Zr2RbOTe2 (Amm2, No. 38) was studied in r2SCAN+rVV10, where its formation energy from the elements equals -1.72 eV/atom.
Ti2O3S (P4/nmm, No. 129) was studied in r2SCAN+rVV10, where its formation energy from the elements equals -2.68 eV/atom.